Simulation summary

At the HSE06 level, rhombohedral InGaO₂ (space group R-3m) shows a DOS near EF (about ±0.4 eV) of 0.032 states/eV per atom.